{"formula": "B4AsP3", "sg": "P6_3mc, No. 186", "xc": "r2SCAN", "ΔE_f [eV atom⁻¹]": -0.38}